Calculated properties

Formula & Space group & System & Functional & Minimum optical phonon frequency ω$_{min}$ at the Γ point (imaginary modes negative) [cm-1] \\
\hline
CrWB$_8$ & No. 12 & - & PET-OMat-S (machine-learned potential) & 200.3 \\
Li6PBi & P-6m2 & +0.75% biaxial strain in the (0001) plane & DFT-PBEsol & 78.07 \\